{"compound": "3C-SiC", "space_group": "F-43m", "system": "Br on C's site, charge +1, no free-carrier scattering", "method": "r²SCAN + T-matrix and Boltzmann transport", "remark": "this method missed its lab check on dopants that give free carriers; the defect's scattering is probably a little low; may not be converged in the phonon mesh; rough, as it's largely extrapolated to long waves", "κ_lat(300 K) at a defect concentration of 1×10²¹ cm⁻³ [W/(m K)]": 75.4}
{"compound": "gas-phase reaction MoO2Br2 + SiCl(OSiH3)3 → MoO2BrCl + SiBr(OSiH3)3", "system": "second reactant: a molecular model of a chloride; surface modeled: silica", "method": "transition-state theory with Eckart tunneling on PW6B95-D3(BJ)//ωB97X-D3(BJ)", "remark": "not checked against measurements", "log10 of the high-pressure-limit rate constant (cm³ molecule⁻¹ s⁻¹) at 100 °C": -31.5, "log10 of the high-pressure-limit rate constant (cm³ molecule⁻¹ s⁻¹) at 200 °C": -28.5, "log10 of the high-pressure-limit rate constant (cm³ molecule⁻¹ s⁻¹) at 300 °C": -26.4, "log10 of the high-pressure-limit rate constant (cm³ molecule⁻¹ s⁻¹) at 400 °C": -24.9}
{"compound": "monoclinic HfO2", "system": "interstitial Cu atom complexed with Zr at the Hf position (Cu(i)–Zr(Hf)), in its lowest form at each charge", "method": "HSE06", "remark": "not checked against measurements", "relaxation volume for q = +1, EF at the VBM [Å^3]": 6.5, "ΔV_rel (q = +1, EF = EC) [Å^3]": 6.6, "∂E^f/∂ε_biax, (001) plane, tensile ε > 0, q = +1, EF = VBM [meV/%]": -101, "rate of change of formation energy with axial tensile strain, stress applied along [100] only, charge +1, electron chemical potential at the valence band maximum [meV/%]": -12}
{"compound": "Cl diffusion along the Σ9 (221)[1-10] symmetric tilt grain boundary in bcc Mo", "method": "PBEsol", "remark": "the same calculation in r2SCAN missed its lab check", "Cl–V pair migration energy along [1-10] (Mo sites) [eV]": 1.87, "Cl–V pair migration energy along [11-4] (Mo sites) [eV]": 2.25, "energy barrier for Cl interstitial or interstitialcy migration along [1-10] [eV]": 1.86, "energy barrier for Cl interstitial or interstitialcy migration along [11-4] [eV]": 2.06}